{"compound": "strontium indate (SrIn2O4)", "space_group": "Cmcm", "method": "BLYP", "remark": "doubtful: it includes the strain energy of another functional's geometry", "enthalpy of formation [eV per atom]": -1.97}
{"compound": "Ta2TiGeSi5", "space_group": "C2", "method": "HSE06 hybrid DFT", "remark": "doubtful: it includes the strain energy of another functional's geometry", "enthalpy of formation [eV per atom]": -0.52}
{"compound": "Nb2CdCl6", "space_group": "C2/m", "method": "HSE06+D3(BJ)", "enthalpy of formation [eV per atom]": -1.24}
{"compound": "Ti3VAl2C2", "space_group": "P3m1", "method": "MACE-MPA-0 (machine-learned potential)", "enthalpy of formation [eV per atom]": -0.69}
{"compound": "LiLu2RuO6", "space_group": "P21/c", "method": "HSE06 hybrid DFT", "enthalpy of formation [eV per atom]": -2.53}
{"compound": "Co3Si2", "space_group": "R-3m", "method": "MACE-MPA-0 (machine-learned potential)", "enthalpy of formation [eV per atom]": -0.37}
{"compound": "TaWCSe2", "space_group": "P3m1", "method": "HSE06+D3(BJ)", "enthalpy of formation [eV per atom]": -0.57}
{"compound": "Au2InSn7", "space_group": "P1", "method": "PET-OMat-S (machine-learned potential)", "enthalpy of formation [eV per atom]": -0.10}